Calculated properties

Crystal; Space group; System; Method; Remark; Result
H-transfer step from adsorbed CHNH2 to the Ru(10-15) surface, CHNH2* → CNH2* + H*; -; -; r2SCAN+rVV10//rev-vdW-DF2; the same calculation in rev-vdW-DF2 missed its lab check; forward barrier E_a,fwd, referenced to the adsorbed reactant 0.20 eV
bare monoclinic HfO2(-111); -; ordered monolayer of the phosphonic acid C12H27O3P (R-PO(OH)2 → RPO3H* + H*, R = dodecyl, H* on a surface anion); rev-vdW-DF2; "not checked against measurements; a small difference, which magnifies errors; at one density or more, a proton has passed between the heads, so the equation gives their average form; at one density or more, protons moved, so the layer isn't quite the equation's product"; reaction energy ΔE_r per molecule inserted into the monolayer (from 2.29 to 4.58 molecules/nm², negative if downhill) -2.6 eV
aqueous cleavage of the Si-O bond of Si(CH3)2-O in the ring Si(CH3)2O(SiH2O)2 (a cluster model of a low-k organosilicate) by water (helped by H3PO4); -; 3 further explicit waters, etchant at 1 mol/L, direct path with no adduct; ωB97M-V/C-PCM//B3LYP-D4; "this method missed its lab check; the change with temperature is unreliable"; "lg(k/s⁻¹) per bond from Eyring theory at 80 °C and c(etchant) = 1 mol/L -3.4; lg(k/s⁻¹) per bond from Eyring theory at 160 °C and c(etchant) = 1 mol/L -2.3"
first intermediate in the aqueous cleavage of the Si-O bond of Si(OH)F2-OSiH3 (a cluster model of SiO2) by HF with acetic acid; -; "3 further explicit waters, etchant at 1 mol/L, its parts already together, associative path; at this point: adduct"; B3LYP-D4/C-PCM; -; Si-O bond distance (bond to the leaving group) 1.662 Å
hydroxylated (0001) surface of α-Al2O3 with a bridging OH density of 15.3 nm⁻²; -; "reaction O-H* + O-GaEt2* → (O)2GaEt* + C2H6 (later ligand exchange; following O-H* + GaEt3 → O-GaEt2* + C2H6; the grafted Ga is bonded to one O and one OH of the surface), 1.37 nm² cell"; rev-vdW-DF2//r2SCAN+rVV10; r2SCAN+rVV10 missed its lab check on barriers; "activation barrier 1.00 eV; ΔE‡_rev (adsorbed products) 1.61 eV"
the gas-phase dissociation SnCl(OEt) → Sn(OEt) + Cl; -; -; r2SCAN-D4//ωB97X-D3(BJ); not checked against measurements; ΔE_diss(0 K) 4.21 eV
4H-silicon carbide; P6_3mc, hexagonal; magnesium–oxygen complex (Mg_Si–O_i), 4H polytype, charge 0, Cs symmetry, local vibrational mode: the only one, mainly a stretch of C-O; HSE06 at r2SCAN's lattice; -; harmonic frequency ω 1391 1/cm
dissociative electron ionisation of an isolated GeO(OH)2 molecule into GeO(OH)⁺, neutral OH and 2 outgoing electrons; -; -; B2GP-PLYP-D3(BJ)//ωB97X-D3(BJ); not checked against measurements; E_th (thermochemical, 0 K) 13.15 eV
a-InGaZnO4 cooled at a rate of 270 × 10¹² K/s; -; "Zn atom (with a share of the trapped electrons; neighbours O at 1.96, 2.10 and 2.49 Å; nearest metal Ga at 2.60 Å; 2.11 Å from the defect) at an O vacancy holding one H (charge -1; as H on metal; the missing O was bonded to 2 In and 2 Zn; nearest metals Zn at 1.8 Å, In at 2.1 Å, Zn at 2.1 Å, In at 2.4 Å and Ga at 3.3 Å)"; r²SCAN; "not checked against measurements; a learned potential made the glass; it may ionize in a larger cell; metals trap two of the electrons, and in HSE06 such forms are almost never as stable as charge +1; without the cell's charged background, about 0.2 eV higher per unit of positive charge; with the core hole its sign may differ"; "initial-state Zn 1s core-level shift (CLS) from the mean Zn binding energy in the defect-free film 0.97 eV; initial-state Zn 1s core-level shift (CLS) from the same atom's binding energy in the pristine structure 0.92 eV"
vapor-phase ligand metathesis of Rh(CH2CHCH2)3 with AlH3 giving RhH(CH2CHCH2)2 and AlH2(CH2CHCH2); -; -; PBE0-D3(BJ) on a saddle from the learned potential OrbMol-v2; "not checked against measurements; DFT didn't confirm this saddle"; electronic energy of the transition state for step 2 of 2 on the singlet pathway relative to the separated reactants -53.3 kJ mol⁻¹
interstitial B at the coincidence interface of NiAl(110) with two sheets of graphene; -; most stable interstitial site, one solute atom per 1.04 nm², matched at 9:20 surface cells, rotated by 30°, graphene strained by 0.8% and -1.2%; r2SCAN+rVV10; "not checked against measurements; an idealized interface, with no sites tried inside the graphene"; energy change on segregation from an interstitial site in bulk NiAl (negative if energetically favourable) -2.36 eV
gas-phase reaction GaBr3(PH3) → GaBr3 + PH3; -; -; a collision-limit estimate on r2SCAN-D4//PBE0-D3(BJ); not checked against measurements; "log10 k_∞ (s⁻¹), upper bound, 200 °C 10.1; log10 k_∞ (s⁻¹), upper bound, 300 °C 11.4; log10 k_∞ (s⁻¹), upper bound, 400 °C 12.2"
4-atom Cu cluster on bare Si0.5Ge0.5(100), with buckled dimers (p(2×2)); -; lowest flat-lying form; r2SCAN+rVV10; -; "shortest intracluster Cu–Cu distance 2.37 Å; min. distance to a surface silicon atom 2.37 Å; q_B(cluster) 0.29 e; total Hirshfeld spin moment of the cluster 0.0 Bohr magnetons; adhesion energy from a single-point free-cluster reference at the supported geometry (positive if bound) 7.55 eV"
In2O3 in the amorphous phase; -; "In atom (bonded to 5 O; 3.52 Å from the defect) at an O vacancy (charge +2; the missing O was bonded to 4 In; nearest metals In at 2.1 Å, In at 2.2 Å, In at 2.3 Å, In at 2.7 Å and In at 3.5 Å)"; r²SCAN; "such values missed their lab check, which had only other elements; a learned potential made the glass; the structure isn't a minimum in HSE06; includes a lasting rearrangement of the glass"; "¹¹⁵In nuclear quadrupole coupling constant (C_Q) 199 MHz; electric-field-gradient (EFG) asymmetry η 0.61"
F_O defect in a-In-Ga-Zn-O with a cation ratio of In:Ga:Zn = 2:1:1; -; at an O site originally bonded to Ga at 1.86 Å, Ga at 1.90 Å, In at 2.05 Å, Fermi level at the conduction band minimum, against ½F2 and ½O2; r²SCAN; "a learned potential made the glass; not checked against measurements; one site in one model; includes a lasting rearrangement of the glass"; formation energy in charge state -1 -0.34 eV
YAG (Y3Al5O12); Ia-3d; N on O's site; DD-RSH-CAM; -; "nearest-neighbour N–O distance, charge state +5 1.19 Å; Δr(N) from the lattice site, q = +5 1.52 Å; nearest-neighbour N–O distance, charge state +4 1.30 Å; Δr(N) from the lattice site, q = +4 1.45 Å; nearest-neighbour N–Al distance, charge state +1 1.90 Å; Δr(N) from the lattice site, q = +1 0.28 Å"
aqueous-phase Ge–F scission of Ge(OH)3-F by HCl; -; 3 further explicit waters, etchant at 1 mol/L, its parts already together, associative path; PBE0-D3(BJ)/SMD//B3LYP-D4; this method missed its lab check; "Gibbs free energy of association of the separated reactants into the reactant complex at 25 °C 10.1 kJ mol⁻¹; ΔG_TS1 relative to the sum of the isolated reactants (Ge–Cl bond making, T = 25 °C) 17.0 kJ mol⁻¹; Gibbs energy of the addition intermediate at 25 °C measured from the isolated reactants 6.6 kJ mol⁻¹; Gibbs free energy ΔG at 25 °C of the second transition state, in which the Ge–F bond breaks and H is transferred, referenced to infinitely separated reactants 30.1 kJ mol⁻¹; ΔG of the product complex vs. separated reactants (25 °C) 6.9 kJ mol⁻¹"
the second transition state in the aqueous oxidation of the Si-Si bond of SiH2(SiH3)-SiH3 (a cluster model of silicon) by ClO⁻; -; "3 further explicit waters, etchant at 1 mol/L, multistep oxidation; at this point: Si-O forms, Si-Si breaks and O-Cl breaks"; B3LYP-D4/C-PCM; -; "distance between the central Si and the leaving Si 2.407 Å; imaginary frequency magnitude 217 1/cm"
bare W(110); -; tetrakis(dimethylamido)hafnium adsorbed, 1.13 nm² cell; RPBE//r2SCAN+rVV10; not checked against measurements; molecular adsorption energy (negative if bound) -0.20 eV
bare Co(0001); -; reaction HfCp(OMe)3 → Hf(OMe)3* + C5H5* (HfCp(OMe)3 = (cyclopentadienyl)trimethoxohafnium), 0.84 nm² cell; r2SCAN+rVV10; not checked against measurements; reaction energy with the products still adsorbed and the surface annealed, referenced to the separated reactants -2.59 eV
CHOH adsorbed on Rh(111); -; -; rev-vdW-DF2; -; "net adsorbate charge (Bader partitioning of the electron density) -0.07 e; work function shift on adsorption at 1 adsorbate per 1.01 nm² -0.04 eV; highest-frequency harmonic mode of the adsorbate 3331 1/cm"
the aqueous cleavage of the In-O bond of In(OH)2(H2O)-OZn(OH)(H2O)2 (a cluster model of an oxide of In, Ga, Zn or Sn, such as IGZO or ITO) by OH⁻; -; 3 further explicit waters, etchant at 1 mol/L, hydrolysis; r2SCAN-D4/SMD//B3LYP-D4; "this method missed its lab check; the change with temperature is unreliable; the metal has fewer neighbors than in many solids, so may react far more easily than its film; the metal may hold too few waters; ωB97M-V's barriers on metals are below measured ones; forms with a further bridge, which can be much lower, were left out"; lg(k/s⁻¹) per bond from Eyring theory at 80 °C and c(etchant) = 1 mol/L 6.8
bare TiSi2(001) in the C54 phase; -; "reaction Ru(tmm)(CO)3 → Ru(tmm)(CO)2* + CO* (Ru(tmm)(CO)3 = tricarbonyl(trimethylenemethane)ruthenium) at a full inhibitor layer of pyridine (bound by pyridine → C5H4N* + H*; 3.8 per nm²), 1.57 nm² cell, gas at 10 Pa"; transition-state theory on optB88-vdW//r2SCAN+rVV10; "not checked against measurements; from a constrained structure, not a true saddle; the slab has a lower form; the top may be a constrained point on the way into the layer; with estimated vibrations"; "log10 of the net turnover frequency in s⁻¹ at 150 °C, neglecting competing reactions -23.7; log10 of the net turnover frequency in s⁻¹ at 250 °C, neglecting competing reactions -19.6; log10 of the net turnover frequency in s⁻¹ at 350 °C, neglecting competing reactions -16.8"
intermediate in the aqueous cleavage of the Si-Si bond of Si(SiH3)2(OH)-SiH3 (a cluster model of silicon) by HF; -; "2 further explicit waters, etchant at 1 mol/L, associative path; at this point: adduct"; ωB97M-V/SMD//B3LYP-D4; -; "Wiberg bond order between the central Si and the leaving Si 0.93; partial charge on the central Si from IAO population analysis 0.74 e; IAO atomic charge on the departing Si atom 0.32 e; Si-F Wiberg bond order (new bond) 0.34"